When Li3Ir2 (R-3m) is calculated with PBEsol, the density ρ is 9.68 g/cm³ and the electronic DOS g(EF) is 0.97 per eV per atom.
We ran r²SCAN on CsAgHg3O4 (cesium silver mercury oxide) (P-421m) and found that its density ρ is 7.79 g/cm³, its decomposition energy ΔEd (compound minus competing phases) is 54 meV atom⁻¹ and its cohesive energy per atom is 2.33 eV per atom.
We ran r²SCAN+rVV10 on Sc2InC (scandium indium carbide) (P63/mmc) and found that its density ρ is 4.89 g/cm³, its decomposition energy ΔEd (compound minus competing phases) is 6 meV atom⁻¹, its cohesive energy per atom is 5.39 eV per atom and its electronic DOS g(EF) is 0.26 per eV per atom.
When VMo2P (vanadium molybdenum phosphide) (I-42m) is calculated with r²SCAN, the density ρ is 8.16 g/cm³, the cohesive energy per atom is 5.34 eV per atom and the electronic DOS g(EF) is 0.478 per eV per atom.